crystal & space group & system & functional & remark & E$_{surf}$ [J/m^2] & measured \\
\hline
tetragonal In$_{3}$PSb$_{2}$ & I-4m2, no. 119 & (100) slab, 9.1 Å film & PET-OMAD-S (machine-learned potential) & - & 0.45 & - \\
orthorhombic NbSi$_{4}$Ti & F222, no. 22 & (110) slab, 4.1 Å film & PET-OMAD-S (machine-learned potential) & - & 2.28 & - \\
bcc iron & Im-3m, no. 229 & (001) slab, 18.4 Å film & EAM (force field) & - & 1.79 & Fe (Im-3m): mean surface energy = 2.1 J/m² (generally measured just below the melting point) \\
tetragonal GeSiW & I4mm, no. 107 & (110) slab, 7.0 Å film & MACE-MPA-0 (machine-learned potential) & - & 1.52 & - \\
orthorhombic GeSiTi$_{2}$ & Cmmm, no. 65 & (010) slab, 4.3 Å film & MACE-MPA-0 (machine-learned potential) & - & 1.06 & - \\
trigonal SSeZn$_{2}$ & P3m1, no. 156 & (11-20) slab, 5.8 Å film & DFT (PBEsol) & - & 0.43 & - \\
monoclinic Al$_{2}$Cu & C2/m, no. 12 & (001) slab, 4.5 Å film & DFT (PBEsol) & doubtful: it includes the strain energy of another functional's geometry & 0.98 & - \\
rhombohedral AlGa$_{4}$P$_{5}$ & R3m, no. 160 & (11-20) slab, 3.8 Å film & DFT (LDA) & - & 0.82 & - \\